Formula; Symmetry; System; Method; Remark; Result
LuCo2Ge2; I4/mmm; (100) surface, 5.8 Å film; r²SCAN; -; electronic DOS in a window of about ±0.2 eV centered on the Fermi energy 0.751 states/eV per atom
tetragonal intermetallic Nb4Mo3Cr; P4/mmm; (110)-oriented surface, 6.7-Å-thick slab; PBEsol; doubtful; "electronic DOS in a window of about ±0.2 eV centered on the Fermi energy 1.082 states/eV per atom; spin polarisation of the electronic states near the Fermi level 6.82 %"
tetragonal SrPdSi3 (strontium palladium silicide); I4mm; (100)-oriented surface, 8.5-Å-thick slab; optPBE-vdW; doubtful; electronic DOS in a window of about ±0.2 eV centered on the Fermi energy 0.372 states/eV per atom
cubic intermetallic AuCu; Pm-3m; (110)-oriented surface, 10.8-Å-thick slab; rev-vdW-DF2; -; electronic DOS in a window of about ±0.2 eV centered on the Fermi energy 0.347 states/eV per atom